Calculations on the Ti + Ni system (two neutral atoms in free space) (lowest electronic state found, head-on collision, by centre-of-mass energy) with scalar-relativistic ωB97M-V (remark: not checked against measurements) yield a distance of closest approach at 1 eV of 1.617 Å, a distance of closest approach at 3 eV of 1.497 Å, a distance of closest approach at 10 eV of 1.319 Å, a distance of closest approach at 30 eV of 1.132 Å, a distance of closest approach at 100 eV of 0.906 Å and a distance of closest approach at 300 eV of 0.700 Å.

With DFT (r2SCAN), we obtain for O migration by the interstitial mechanism in zinc-blende AlAs (space group F-43m) (path: the lowest for long-range travel, charge -2) (remark: not checked against measurements) a diffusion energy barrier of 2.48 eV.

Calculations on an O atom (neighbours In at 2.13 Å (which has 5 O), Ga at 2.16 Å (5 O), In at 2.22 Å (5 O), In at 2.27 Å (5 O)) in amorphous In-Ga-Zn-O (In:Ga:Zn = 3:1:1) (defect-free, quenched sample 2) with LAK ΔSCF on r2SCAN geometries (remark: not checked against measurements; a learned potential made the glass) yield an EB(O 1s) − ⟨EB(O 1s, defect-free film)⟩ of 0.05 eV.

Calculations on single Co atom on Se-deficient freestanding monolayer GaSe, one Se atom removed from the top surface (where it lands from above) with r2SCAN+rVV10 yield a QTAIM charge of Co of -0.08 e, a Hirshfeld magnetic moment of Co of 1.48 μB, a net magnetic moment (spin) of 1 μB and a nearest-neighbour Co–Ga distance of 2.36 Å.

With rev-vdW-DF2, we obtain for CH2CNCH2 adsorbed on Si-terminated IrSi(011) (axes b < a < c) a net QTAIM charge on the adsorbate of -1.12 e, a ΔΦ_ads at an area of 1.57 nm² per adsorbate of -0.20 eV and a highest adsorbate normal-mode frequency (harmonic approximation) of 2993 cm^-1.

Calculations on the complex formed by interstitial N and interstitial O in silicon-I (charge +1, atom: Si with 1 N at 1.72 Å, 1 O at 1.83 Å and 3 Si at 2.31 to 2.57 Å, 1.7 Å from the defect) with HSE06 ΔSCF on r2SCAN geometries (remark: such values missed their lab check; one k-point can split like atoms by about 0.3 eV; the frozen core may make Si's shifts 10 to 20% too large) yield a Si 2p XPS chemical shift relative to the defect-free host of 2.00 eV.

Calculations on CH3CH(CH)NC(CH3)N* → CH3CH(C)NC(CH3)N* + H* on Co(0001) with r2SCAN+rVV10//rev-vdW-DF2 (remark: not checked against measurements) yield a surface reaction energy ΔE, each adsorbate in its own cell of 0.38 eV.

Calculations on gaseous RhCl(CO) (name: carbonylchlororhodium) with PBE0-D3(BJ)//ωB97X-D3(BJ) (remark: the singlet is spin-contaminated, so the true gap may differ much; a ground state's spin is unsure) yield a ΔE_elec(singlet − triplet) of 0.17 eV.

Calculations on MoCl5 adsorbed on α-cristobalite SiO2(101) with 4.9 NH2 per nm² (1.63 nm² cell) with rev-vdW-DF2//r2SCAN+rVV10 (remark: not checked against measurements; the slab has a lower form; the surface is metastable, as it has a lower form) yield an E_ads of the molecule (negative = bound) of -1.42 eV.

With HSE06-D3(BJ)//r2SCAN+rVV10, we obtain for the reaction [C5H7O2]* + MoCl5 → Cl* + [C5H7O2]MoCl4* at a full inhibitor layer of acetylacetone (enol) (bound by Hacac + OH* → C5H7O2* + H2O; 3.3 per nm²), less one molecule per cell, on OH-terminated amorphous HfO2 (6.7 OH nm⁻²) (1.19 nm² cell) (remark: not checked against measurements; its electronic state is in doubt; one patch of a glass that a learned potential made) an apparent barrier (transition state vs. separated reactants) of 0.14 eV, a ΔE‡ (from the adsorbed state) of 0.89 eV and a reaction energy from the separated reactants to the adsorbed products of -0.33 eV.

With ωB97M-V//ωB97X-D3(BJ), we obtain for the gas-phase dissociative electron attachment e⁻ + TaCpCl4 → TaCpCl3 + Cl⁻ (remark: not checked against measurements) a thermodynamic threshold (T = 0 K) of -0.32 eV.

Calculations on gaseous LiCl (name: lithium chloride) with ωB97M-V//ωB97X-D3(BJ) yield a Li 2s contribution to the orbital occupied by the extra electron at the optimized anion geometry of 74 %, a proportion of the added electron's orbital lying outside the occupied shells of the free atoms at the optimized anion geometry of 23 % and a r_rms of the extra electron's orbital in the relaxed anion of 3.4 Å.

With scalar-relativistic r2SCAN, we obtain for the Li + F system (two neutral atoms in free space) (lowest electronic state found, spin-unrestricted) a 2M_S at R = 0.4 Å of 0.00, a 2M_S at R = 0.45 Å of 0.00, a 2M_S at R = 0.5 Å of 0.00, a 2M_S at R = 0.6 Å of 0.00, a 2M_S at R = 0.7 Å of 0.00 and a 2M_S at R = 0.8 Å of 0.00.

With r2SCAN+rVV10//rev-vdW-DF2, we obtain for the reaction CH2N* → CH2* + N* on Ni-terminated δ-Ni2Si(100) (axes b < a < c) (remark: not checked against measurements) a surface reaction energy ΔE, each adsorbate in its own cell of 0.38 eV.

Calculations on an inhibitor layer of imidazole (bound by imidazole → C3H3N2* + ½ H2) on W(110) (clean surface) (1.48 nm² cell) with rev-vdW-DF2//r2SCAN+rVV10 (remark: r2SCAN+rVV10 missed its lab check on layers' densities and losses) yield a reaction energy per newly adsorbed molecule as the surface density rises from 0 to 0.7 molecules/nm² of -2.13 eV, a reaction energy per newly adsorbed molecule as the surface density rises from 0.7 to 1.3 molecules/nm² of -2.10 eV, a reaction energy per newly adsorbed molecule as the surface density rises from 1.3 to 2 molecules/nm² of -2.05 eV, a reaction energy per newly adsorbed molecule as the surface density rises from 2 to 2.7 molecules/nm² of -2.06 eV, a reaction energy per newly adsorbed molecule as the surface density rises from 2.7 to 3.4 molecules/nm² of -1.80 eV and a reaction energy per newly adsorbed molecule as the surface density rises from 3.4 to 4 molecules/nm² of -1.66 eV.

With harmonic transition-state theory on rev-vdW-DF2, we obtain for the elementary step cyclo[CCH2CH2CHCHCHCH2CH]* + O* -> cyclo[CCCH2CH2CHCHCHCH2]* + OH* on the Rh(211) surface (remark: this method missed its lab check on barriers) a common logarithm of the rate constant of the forward reaction in s⁻¹ per site, at 200 °C and unit coverages of 4.4, a common logarithm of the rate constant of the forward reaction in s⁻¹ per site, at 300 °C and unit coverages of 5.9, a common logarithm of the rate constant of the forward reaction in s⁻¹ per site, at 400 °C and unit coverages of 7.0 and a log10(k_rev/s⁻¹) at 300 °C, per site at unit coverages of -0.4.

With harmonic transition-state theory on r2SCAN+rVV10//rev-vdW-DF2, we obtain for BH* + * → B* + H* on Mo(110), with * a surface site (remark: the same calculation in rev-vdW-DF2 missed its lab check on barriers) a log10 k_fwd (s⁻¹) at 200 °C of 9.3, a log10 k_fwd (s⁻¹) at 300 °C of 9.9, a log10 k_fwd (s⁻¹) at 400 °C of 10.3 and a log10(k_rev/s⁻¹) at 300 °C, per site at unit coverages of 9.2.

Calculations on gaseous CHFI2 (name: fluorodiiodomethane) with r2SCAN-D4//ωB97X-D3(BJ) (remark: this method's mean absolute error is over its lab check's limit) yield a VIE of 9.15 eV.

With r2SCAN+rVV10, we obtain for antipolar orthorhombic (Pbca) HfO2 doped with 6.25 cat.% Al, charge-compensated by oxygen vacancies on 1.56% of the O sites (clamped to the polar phase's (111) plane at +2% biaxial strain, in its own lowest orientation, one quasi-random Hf30Al2O63 cell) a V/N_cation of 33.29 Å³ and an in-plane film stress, averaged over the two in-plane directions (tensile > 0) of 7.4 GPa.

With r2SCAN-D4//ωB97X-D3(BJ), we obtain for gaseous RuF2Cl (name: chlorodifluororuthenium) (remark: not checked against measurements; a ground state's spin is unsure) an adiabatic IP of 9.88 eV.

Calculations on an adlayer of atomic Pt on Pt(111) (1.29 nm² cell) with rev-vdW-DF2 (remark: at best metastable in rev-vdW-DF2; lies above a mixture of thinner and denser layers in rev-vdW-DF2) yield a work function at a coverage of 15.5 per nm² of 5.74 eV and a mean net charge per adsorbate from Bader analysis, coverage 15.5 per nm² of -0.04 e.

With PBE0-D3(BJ), we obtain for the gas-phase reaction Ca(NEt2)2 → Ca(NEt2) + NEt2 (remark: not checked against measurements) a BDE_298 of 268.0 kJ/mol and an entropy of reaction at 298 K and 1 bar of 179 J/(mol K).

With ωB97X-D3(BJ), we obtain for gaseous CH2FCHF (name: 1,2-difluoroethyl radical) a Hirshfeld ρs(CH group) of 0.72 and a Hirshfeld ρs(CH2 group) of 0.09.

Calculations on the Ge + W system (two neutral atoms in free space) (lowest electronic state found, relative to the separate atoms) with scalar-relativistic r2SCAN (remark: not checked against measurements) yield an energy relative to the separated atoms at R = 0.35 Å of 8196.0 eV, an energy relative to the separated atoms at R = 0.4 Å of 5552.0 eV, an energy relative to the separated atoms at R = 0.45 Å of 3897.0 eV, an energy relative to the separated atoms at R = 0.5 Å of 2802.0 eV, an energy relative to the separated atoms at R = 0.6 Å of 1479.6 eV and an energy relative to the separated atoms at R = 0.7 Å of 808.7 eV.